| compound | symmetry | system | functional | result |
|---|---|---|---|---|
| Zr₆Ta₃Ir₂Rh | Cmmm | +0.75% biaxial strain in the (100) plane | PET-OMAD-S (machine-learned potential) | lowest ω_opt(Γ) (< 0 if imaginary) 47.43 cm-1 |
| HfZr₂S₂Se₄ | P3m1 | +0.75% biaxial strain in the (0001) plane | rVV10 | lowest ω_opt(Γ) (< 0 if imaginary) 20.25 cm-1 |
| Sb2Se2Te | R3m | -3% uniaxial strain along [0001] | DFT-LDA | lowest ω_opt(Γ) (< 0 if imaginary) 56.46 cm-1 |
| gold(II) fluoride | Cmce | - | HSE06+D3(BJ) | lowest ω_opt(Γ) (< 0 if imaginary) -410.9 cm-1 |
| RuPt | P4/mmm | - | HSE06 hybrid DFT | lowest ω_opt(Γ) (< 0 if imaginary) 163.4 cm-1 |
| Sc2SnSi3O11 | P1 | on the lattice of Al2SnSi3O11 | rVV10 | lowest ω_opt(Γ) (< 0 if imaginary) 69.38 cm-1 |
| IrGe | P6₃/mmc | - | DFT-LDA | lowest ω_opt(Γ) (< 0 if imaginary) 79.72 cm-1 |
| In₃GaAl₂N₆ | P3m1 | +2.4% biaxial strain in the (0001) plane, other dimensions held | PET-OMAD-S (machine-learned potential) | lowest ω_opt(Γ) (< 0 if imaginary) 54.17 cm-1 |
| WVS₃Te | P3m1 | - | HSE06+D3(BJ) | lowest ω_opt(Γ) (< 0 if imaginary) 44.59 cm-1 |
| ordered Sc₀.₅Al₀.₅N | R3m | at 12 GPa | DFT (PBEsol) | lowest ω_opt(Γ) (< 0 if imaginary) 147.3 cm-1; mean phonon thermal conductivity κ_ph at a temperature of 300 K 76.34 W/m·K; lattice thermal conductivity κ_⊥ (normal to c) at 300 K 93.08 W/m·K; lattice thermal conductivity in the c direction at 300 K 42.84 W/m·K; directionally averaged lattice thermal conductivity at 300 K without isotope scattering 76.39 W/m·K |
| CdHg₅Te₆ | P3m1 | - | Stillinger-Weber (force field) | lowest ω_opt(Γ) (< 0 if imaginary) 18.98 cm-1 |
| BeCd₃S₂Te₂ | R3m | - | r2SCAN meta-GGA | lowest ω_opt(Γ) (< 0 if imaginary) 23.80 cm-1 |
| copper silver sulfide | P6₃/mmc | - | DFT (PBEsol) | lowest ω_opt(Γ) (< 0 if imaginary) 20.73 cm-1 |
| tin(IV) oxide | P2₁ | - | SevenNet-0 (machine-learned potential) | lowest ω_opt(Γ) (< 0 if imaginary) 10.16 cm-1 |
| Ra₂SrCaBr₈ | C2/m | - | DFT (PBEsol) | lowest ω_opt(Γ) (< 0 if imaginary) 27.22 cm-1; direction-averaged optical dielectric constant 3.462; mean long-wavelength refractive index 1.861 |
| Al4SnSiTe2 | I-4 | - | DFT-LDA | lowest ω_opt(Γ) (< 0 if imaginary) 67.13 cm-1 |
| Ti₂Se | P6₃/mmc | - | SevenNet-l3i5 (machine-learned potential) | lowest ω_opt(Γ) (< 0 if imaginary) 84.86 cm-1 |
| InAlS₃ | Cmc2₁ | - | BEEF-vdW | lowest ω_opt(Γ) (< 0 if imaginary) 36.05 cm-1 |
| TaPd₅ | Cmmm | +0.8% biaxial strain in the (010) plane | MACE-MPA-0 (machine-learned potential) | lowest ω_opt(Γ) (< 0 if imaginary) 82.65 cm-1 |
| CaAgCdSi₂ | I4̄m2 | - | DFT (PBEsol) | lowest ω_opt(Γ) (< 0 if imaginary) 88.19 cm-1 |
| NiZnGa | Amm2 | - | DFT (PBEsol) | lowest ω_opt(Γ) (< 0 if imaginary) 62.05 cm-1 |
| Mg₂Cd₂HgTe₅ | Imm2 | -0.8% biaxial strain in the (100) plane | DFT (PBEsol) | lowest ω_opt(Γ) (< 0 if imaginary) 21.99 cm-1 |
| Hf₂ZrRh | P4/mmm | -0.8% uniaxial strain along [110] | r2SCAN meta-GGA | lowest ω_opt(Γ) (< 0 if imaginary) 77.96 cm-1 |
| YZrCu2 | Fm-3m | - | rev-vdW-DF2 | lowest ω_opt(Γ) (< 0 if imaginary) 92.85 cm-1 |